With rev-vdW-DF2, we obtain for CHCHC* → CHC* + CH* on the Si-terminated HfSi(210) surface (b < c < a) a C-C distance in the transition state (breaking bond) of 2.09 Å, a magnitude of the transition state's imaginary frequency (rigid slab) of 318 cm-1, a net Bader charge on the adsorbate in the transition state of -2.39 e and a zero-point correction to the forward barrier of -0.11 eV.

With rev-vdW-DF2, we obtain for CH2CH(ads) → CH2(ads) + CH(ads) on ScSi(010) (Sc/Si termination, cell axes c < a < b) a C-C distance in the transition state (breaking bond) of 2.22 Å, a magnitude of the transition state's imaginary frequency (rigid slab) of 551 cm-1, a net Bader charge on the adsorbate in the transition state of -2.27 e and a zero-point correction to the forward barrier of -0.14 eV.

Calculations on breakdown of CCCHC(O)CO already adsorbed on rhodium (100) into CCCHCO* and CO* with rev-vdW-DF2 yield a C-C distance in the transition state (breaking bond) of 1.79 Å, a magnitude of the transition state's imaginary frequency (rigid slab) of 393 cm-1, a net Bader charge on the adsorbate in the transition state of -0.91 e and a zero-point correction to the forward barrier of -0.05 eV.

With rev-vdW-DF2, we obtain for the reaction cyclo[C(CH2C)CHCHCHCH]* → CHCHCHCHCCH2C* on Ir(100) a C-C distance in the transition state (breaking bond) of 1.97 Å, a magnitude of the transition state's imaginary frequency (rigid slab) of 431 cm-1, a net Bader charge on the adsorbate in the transition state of -0.53 e and a zero-point correction to the forward barrier of -0.06 eV.

Calculations on the decomposition of surface-bound CHCHCHCHCH to surface-bound CHCHCHCH and CH on aluminum-terminated Ni2Al3(10-11) with rev-vdW-DF2 yield a C-C distance in the transition state (breaking bond) of 2.01 Å, a magnitude of the transition state's imaginary frequency (rigid slab) of 325 cm-1, a net Bader charge on the adsorbate in the transition state of -3.68 e and a zero-point correction to the forward barrier of -0.05 eV.

With rev-vdW-DF2, we obtain for the dissociation step *CCC → *C2 + *C on the (110) facet of RuAl terminated by both Al and Ru a C-C distance in the transition state (breaking bond) of 1.98 Å, a magnitude of the transition state's imaginary frequency (rigid slab) of 406 cm-1, a net Bader charge on the adsorbate in the transition state of -1.94 e and a zero-point correction to the forward barrier of -0.05 eV.

Calculations on cyclo[CCCCHCH]* -> CCHCHCC* on Si/Ti-terminated Ti5Si3(0001) with rev-vdW-DF2 (remark: the program warned about an electronic state) yield a C-C distance in the transition state (breaking bond) of 2.06 Å, a magnitude of the transition state's imaginary frequency (rigid slab) of 255 cm-1, a net Bader charge on the adsorbate in the transition state of -2.46 e and a zero-point correction to the forward barrier of -0.07 eV.

Calculations on the decomposition of surface-bound CHCHCHCHC to surface-bound CHCHCH and CHC on silicon-terminated Mo5Si3(110) with rev-vdW-DF2 yield a C-C distance in the transition state (breaking bond) of 2.48 Å, a magnitude of the transition state's imaginary frequency (rigid slab) of 314 cm-1, a net Bader charge on the adsorbate in the transition state of -2.70 e and a zero-point correction to the forward barrier of -0.11 eV.

Calculations on the reaction CHCC* → CH* + C2* on Al/Cu-terminated θ-CuAl2(101) with rev-vdW-DF2 (remark: the surface itself rearranges) yield a C-C distance in the transition state (breaking bond) of 2.09 Å, a magnitude of the transition state's imaginary frequency (rigid slab) of 267 cm-1, a net Bader charge on the adsorbate in the transition state of -3.67 e and a zero-point correction to the forward barrier of -0.07 eV.